Calculated properties

At the PBEsol level, monoclinic PdAuAg$_{2}$Bi$_{6}$ in P2, #3 shows a spectral reflectance at 589 nm of 70.17 %, a n at 589 nm of 2.395, a n at 193 nm of 0.739 and a 193 nm extinction coefficient of 1.985.

At the TASK level, tetragonal Ni$_{5}$AlSe$_{2}$ in I4/mmm, #139 (+0.75% (001) biaxial strain) shows a spectral reflectance at 589 nm of 57.14 %, a n at 589 nm of 2.591, a 589 nm extinction coefficient of 3.359, a n at 193 nm of 1.881 and a 193 nm extinction coefficient of 1.394.

According to PBEsol, CoPdAs in F-43m has a spectral reflectance at 589 nm of 40.25 %, a 589 nm extinction coefficient of 2.101 and a 193 nm extinction coefficient of 1.372.

At the PBEsol level, tetragonal Co$_{2}$N in P4$_{2}$/mnm, #136 shows a spectral reflectance at 589 nm of 61.58 % and a n at 589 nm of 3.630.